{"formula": "Sr29Sm2O32", "sg": "I4/mmm", "xc": "r²SCAN", "volumetric mass density [g/cm³]": 5.12}